Calculations on a single Co adatom on Mo(110) with 0.25 ML Zn substituted into the top layer with r2SCAN+rVV10 (remark: the added element's arrangement is assumed) yield a shortest distance to an Mo atom at the transition state of the lowest-barrier hop of 2.34 Å, an elevation above the unadsorbed surface's outermost atom at the activated state of the easiest hop of 1.71 Å, a Bader charge at the transition state for the most favourable hop of -0.09 e and an absolute Hirshfeld spin moment of the adatom at the saddle point of the easiest hop of 2.13 μ_B.